Computed values

Si₀.₅Ge₀.₅(100)-2×1 with one H saturating the dangling bond of each dimer atom, etch step (*Ge)2(*SiH)GeH + NF2(g) → (*Ge)2(*SiH)Ge• + NHF2(g) (NF2• taking H), 1.22 nm² surface cell by r²SCAN+rVV10 (remark: one random arrangement of the alloy) => difference in outward supercell dipole between the transition state and the starting surface (TS minus surface) -0.15 e Å, net charge on the reacting Ge atom at the transition state from Hirshfeld population analysis 0.04 e, net charge on the reacting H atom at the transition state from Hirshfeld population analysis -0.03 e, net charge on the reacting N atom at the transition state from Hirshfeld population analysis 0.10 e, change in outward dipole moment per cell after the reaction step and removal of any gaseous product, relative to the surface before the step -0.02 e Å
H-terminated Si(111) (one H per surface Si atom), etch step (*Si)GeH2(OH) + H2O(g) → *SiH + GeH2(OH)2(g) (H2O breaking the last Ge-Si back bond), 1.15 nm² surface cell by r²SCAN+rVV10 (remark: the reference surface relaxed to a lower form) => difference in outward supercell dipole between the transition state and the starting surface (TS minus surface) 0.69 e Å, net charge on the reacting Si atom at the transition state from Hirshfeld population analysis -0.09 e, net charge on the reacting Ge atom at the transition state from Hirshfeld population analysis 0.45 e, net charge on the reacting O atom at the transition state from Hirshfeld population analysis -0.17 e, net charge on the reacting H atom at the transition state from Hirshfeld population analysis 0.08 e, change in outward dipole moment per cell after the reaction step and removal of any gaseous product, relative to the surface before the step 0.16 e Å
α-cristobalite SiO2(101) with 4.9 Si-CH3 per nm², etch step (*O)3Si(CH3) + H2O(g) → (*O)2Si(CH3)(OH) + *OH (H2O breaking the Si-O back bond), 1.63 nm² surface cell by r²SCAN+rVV10 => change in outward dipole moment per cell from the initial surface to the adsorbed products 0.22 e Å
H-terminated Ge(110) (one H per surface Ge atom), etch step (*Ge)(*GeH)GeF2 + F2(g) → (*Ge)GeF3 + *GeHF (F2 breaking the Ge-Ge chain bond; once the site has reacted with 1 HF), 1.36 nm² surface cell by r²SCAN+rVV10 => change in outward dipole moment per cell from the initial surface to the adsorbed products -0.16 e Å
β-phase Si₃N₄ (0001) surface functionalized with NH₂ at 6.0 groups/nm² and NH at 6.0 groups/nm², etch step (*N)2(*NH)SiH + HF(g) → (*N)2SiHF···*NH2 (HF adding across the Si-N back bond (to *NH)), 1.50 nm² surface cell by r²SCAN+rVV10 => change in outward dipole moment per cell from the initial surface to the adsorbed products -0.17 e Å